DFT results

According to HSE06, the polar Pca2₁ phase of Hf0.5Zr0.5O2 with 3.12 cat.% Al and 3.12 cat.% Ta (stress-free, one quasi-random Hf15Zr15AlTaO64 cell, single domain, axis 1 the long one and 3 along the polarization as counted from fluorite) (remark: not checked against measurements) has a second-order elastic constant C11 of 330 GPa, a second-order elastic constant C22 of 406 GPa, a second-order elastic constant C33 of 403 GPa, a second-order elastic constant C23 of 130 GPa, a second-order elastic constant C13 of 91 GPa and a second-order elastic constant C12 of 125 GPa. At the r²SCAN level, an In atom (with a share of the trapped electrons; neighbours O at 2.07, 2.18, 2.27 and 2.62 Å; nearest metal In at 2.78 Å; 2.53 Å from the defect) at interstitial H (charge -1; as a hydroxyl; nearest metals Ga at 2.4 Å, In at 2.5 Å, Ga at 2.6 Å, In at 2.6 Å and In at 2.7 Å) in amorphous ternary oxide containing indium and gallium in a mole ratio of 2 to 1 (remark: not checked against measurements; a learned potential made the glass; metals trap two of the electrons, and in HSE06 such forms are almost never as stable as charge +1; without the cell's charged background, about 0.2 eV higher per unit of positive charge; with the core hole its sign may differ) shows an initial-state chemical shift of the In 1s binding energy from its mean in the defect-free film of 0.20 eV and an In 1s binding energy shift in the initial-state approximation, relative to the same atom without the defect of 0.36 eV. At the HSE06 level, a Tc-on-Ga substitution in InGaZnO4 (indium gallium zinc oxide) [P2/m] (Ga and Zn ordered in rows, charge +3, spin 1/2, about Cs symmetry, nucleus: Ga with 5 O at 1.84 to 2.09 Å, 3.44 Å from the atom with the most spin, mean of 2 alike) shows a CQ(⁶⁹Ga) of 44.2 MHz, an asymmetry parameter η of 0.41 and an integrated spin magnetization in the atom's Voronoi volume of 0.001 electrons. At the LDA level, wurtzite ZnO with La on 12.5% of the cation sites and compensating vacancies on 6.25% of the cation sites (stress-free, one quasi-random Zn39La6O48 cell) (remark: not checked against measurements; the cell is held, and may deform if free) shows a κ⊥ (static, perpendicular to c, fixed strain) of 13.64 and a static relative permittivity εr along c at constant strain of 12.80. At the r²SCAN+rVV10 level, a vacuum-separated Hf0.5Zr0.5O2 (101) slab containing 6 cation planes and constructed from the non-centrosymmetric orthorhombic structure (space group Pca2_1) (polar axis c, Hf and Zr in alternate planes, bare) (remark: not checked against measurements) shows a mean cation–anion bond length in cation layer 1 (numbered from the positively polarized face) of 2.041 Å, a mean cation–anion bond length in cation layer 2 (numbered from the positively polarized face) of 2.089 Å, a mean cation–anion bond length in cation layer 3 (numbered from the positively polarized face) of 2.118 Å, a mean cation–anion bond length in cation layer 4 (numbered from the positively polarized face) of 2.110 Å, a mean cation–anion bond length in cation layer 5 (numbered from the positively polarized face) of 2.108 Å and a mean cation–anion bond length in cation layer 6 (numbered from the positively polarized face) of 2.058 Å. At the r²SCAN+rVV10 level, the reaction O-[C3H9Si]* + Hf(NO3)4 → O-Hf(NO3)3* + [C3H9Si]NO3 at a full inhibitor layer of (dimethylamino)trimethylsilane (bound by SiMe3(NMe2) + H* → SiC3H9* + C2H7N; 2.8 per nm²), less one molecule per cell, on amorphous SiO2 surface bearing 4.1 OH groups per nm² (1.45 nm² cell) (remark: one patch of a glass that a learned potential made; the slab has a lower form) shows a partial charge of the reacting Si atom at the transition state from Bader analysis of 2.83 e and a partial charge of the reacting Hf atom at the transition state from Bader analysis of 2.71 e. At the ωB97M-V//ωB97X-D3(BJ) level, the gas-phase ion-pair formation e⁻ + C6H5I → C6H4I⁺ (SMILES Ic1[c]cccc1) + H⁻ + e⁻ (parent molecule: iodobenzene) (remark: not checked against measurements) shows a thermochemical threshold Eth(0 K) of 12.27 eV. At the HSE06 + one-dimensional multiphonon theory level, a H interstitial defect in Ge (germanium) (net spin 1 μB at charge 0 and 0 μB at charge -1, in a metastable form at charge 0) (remark: one charge is never the lowest (negative U); from an extrapolated curve; near or past the s-wave limit, so it only shows fast capture; such values missed their lab check badly, and real capture can be far faster) shows a direct nonradiative multiphonon hole capture cross section at T = 300 K, initial charge state -1 of 2.2e-13 cm², a direct nonradiative multiphonon hole capture cross section at T = 150 K, initial charge state -1 of 5.4e-13 cm², a direct nonradiative multiphonon hole capture cross section at T = 450 K, initial charge state -1 of 1.3e-13 cm², a direct multiphonon hole capture coefficient at 300 K for the defect in charge state -1 of 4.1e-06 cm³/s and an Ea of the hole-capture cross-section σp(T) around 300 K (initial charge state q = -1) of -0.03 eV. At the ωB97X-D3(BJ) level, gaseous BH(OEt) (name: ethoxohydridoboron) shows a zero-point energy correction of 2.223 eV. At the PBE0-D3(BJ)//ωB97X-D3(BJ) level, the electron-induced dipolar dissociation of gaseous SnFI3 into I⁻ and SnFI2⁺ (remark: not checked against measurements) shows a thermochemical threshold Eth(0 K) of 7.56 eV. According to PBE0-D3(BJ)//ωB97X-D3(BJ), the gas-phase dissociative ionization e⁻ + SbMe3 → SbMe2 + CH3⁺ + 2 e⁻ (remark: not checked against measurements) has a thermochemical threshold Eth(0 K) of 12.45 eV. According to rev-vdW-DF2, CH3N adsorption on Si-terminated MnP-type RhSi(011), axes ordered b < a < c (remark: this method missed its lab check) has a formation energy w.r.t. CH4(g) + NH3(g) + H2(g) of 1.37 eV. At the ωB97X-D3(BJ) level, gaseous GeBrI2⁻ (singlet, anion of: bromodiiodogermyl radical) shows a germanium–bromine distance of 2.436 Å, a distance between the central Ge atom and a coordinating I atom of 2.642 Å, a smallest Br–Ge–I bond angle of 97 degrees, a max. bond angle Br-Ge-I of 98 degrees and a ∠I–Ge–I of 98 degrees. At the LAK level, the Pd-Tl compound Pd2Tl [Pnma] (r2SCAN structure, axes b < a < c) shows a resistivity–mean free path product for transport along a, constant-λ approximation of 29.5 ×10⁻¹⁶ Ω m², a ρ₀λ product along b (constant mean free path approximation) of 12.8 ×10⁻¹⁶ Ω m², a ρ₀λ product along c (constant mean free path approximation) of 10.9 ×10⁻¹⁶ Ω m² and a ρλ product (constant mean free path, from the direction-averaged conductivity) of 14.7 ×10⁻¹⁶ Ω m². At the ωB97M-V//ωB97X-D3(BJ) level, gaseous GeEt4 (name: tetraethylgermane) (remark: not checked against measurements) shows a first vertical ionization energy of 9.30 eV and an adiabatic IE of 8.33 eV. At the ωB97M-V without VV10//ωB97X-D3(BJ) level, gaseous HfCl3(NEt2) (name: trichloro(diethylamido)hafnium) (remark: not checked against measurements) shows a rotationally averaged electronic polarisability in the static limit of 20.7 Å^3. According to scalar-relativistic ωB97M-V, an isolated pair of neutral Pd and Xe atoms (lowest electronic state found, relative to the separate atoms) (remark: not checked against measurements) has an interatomic potential energy U(r) at r = 2.4 Å of -0.196 eV. According to ωB97M(2) with measured sublimation enthalpies, the reaction 1/2 [RhCl(CO)2]2(g) + 1/3 NH3(g) → Rh(s) + 2 CO(g) + 1/6 N2(g) + HCl(g) (remark: the same calculation in ωB97M-V missed its lab check) has a 298 K reaction enthalpy of 1.26 eV. At the r²SCAN on r²SCAN+rVV10 geometries level, reacted SiF4 (split into F3Si (on Al, F and O) and F (on Al)) on amorphous Al2O3 bearing 7.2 fluorine atoms per square nanometer (coverage 0.90 per nm²) (remark: one small patch, and a learned potential made the glass; the surface is metastable, as it has a lower form; other products may be lower) shows a change in vacuum level on adsorption (after minus before) of 0.28 eV. At the rev-vdW-DF2 level, C2H2/Co(0001), clean surface (coverage 1.19 per nm², intact) shows a length of the shortest adsorbate-to-surface C-Co bond of 1.99 Å. According to HSE06 on r²SCAN geometries, Si (Fd-3m) doped with 1.56 at.% substitutional Al (7.7×10²⁰ cm⁻³) (periodic array of neutral dopants, at the undoped r2SCAN lattice, no spin-orbit coupling) (remark: not checked against measurements) has a no. of itinerant holes per dopant atom of 1 and a calculated energy gap of the pure host crystal of 1.142 eV. According to rev-vdW-DF2, the dissociation of adsorbed Mo(NH)Br3 into adsorbed MoNBr3 and H on Mo/N-terminated β-Mo2N(001) has a N–H distance in the transition state, breaking bond of 1.41 Å, a ν_imag of the transition state (magnitude, slab frozen) of 1345 cm-1, a net Bader charge of the adsorbate at the transition state of -1.31 e and a ZPE correction to the forward barrier of -0.16 eV. According to HSE06-D3(BJ)//r²SCAN+rVV10 with a ωB97M-V cluster correction, the etch step (*Si)(*SiH)SiCl2 + HCl(g) → (*SiH)SiCl3 + *SiH (HCl breaking the Si-Si back bond; once the site has reacted with 1 HCl) on Si(110) with a single hydrogen atom chemisorbed on each first-layer silicon atom (1.25 nm² cell) (remark: r2SCAN+rVV10 missed its lab check on barriers) has a ΔE‡ relative to the adsorbed reactants of 1.92 eV, a barrier height relative to the separated reactants of 1.70 eV and a reverse barrier height of 3.70 eV. At the ωB97M-V/SMD//B3LYP-D4 level, the aqueous reaction HF + H9FN6Si4 (SMILES F[Si]12N[SiH]3N[SiH](N[SiH](N3)N1)N2) → H10F2N6Si4 (SMILES N[SiH]1N[SiH]2N[SiH](N1)N[Si](F)(F)N2) (undissociated molecules at 1 mol/L in pure water, no explicit solvent) (remark: checked against only a few measurements; the continuum hydrates HF too weakly) shows a free energy of reaction ΔGr (T = 25 °C) of -132.8 kJ/mol and an electronic energy of reaction of -160.9 kJ/mol.